| Crystal | Case | Method | Remark | Solute–vacancy binding energy for an adjacent Ru vacancy (positive = attraction) [eV] |
|---|---|---|---|---|
| Nb_Ru substitutional defect in amorphous Ru72B28 | average over sites | r2SCAN meta-GGA | not checked against measurements; a learned potential made the glass; some hops differ from the host atom's; only 2 sites gave a value; sites were chosen for an easy hop of the host's atom | 0.27 |
| B_Ru substitutional defect in amorphous Ru70Ta30 | average over sites | r2SCAN meta-GGA | not checked against measurements; a learned potential made the glass; some hops differ from the host atom's; sites were chosen for an easy hop of the host's atom | 0.54 |